rVV10 run on GeSc2Te4 (space group R-3m), biaxially strained by +1% in the (0001) plane finished: lowest zone-center optical phonon frequency (negative if imaginary) = 40.95 1/cm
r²SCAN+SOC run on intermetallic TiNb5 (space group Cmmm), pressure: 5 GPa finished: average DOS within approximately ±0.2 eV of the Fermi level = 1.431 states/eV per atom